Calculated properties

Calculations on a Ge dangling bond (backed by three O) with added H near the interface of nitrided GeO2 on Ge(001) (z = 5.1 Å into amorphous GeO$_{2}$, with z = 0 at interface 1) with hybrid DFT (HSE06) (remark: one site in one model; the defect moves or rebonds away from this site; a lower structure may be missing; not checked against measurements) yield an energy of passivation with H$_{2}$ molecules as the source or sink of atoms (E$_{F}$ midway between the Ge VBM and CBM, negative if exothermic) of -1.27 eV. Calculations on Ta on Mo's site in 3R-MoS2 (space group R3m) with r2SCAN+rVV10 yield a Bader charge on Ta for defect charge state q = -1 of 1.84 e.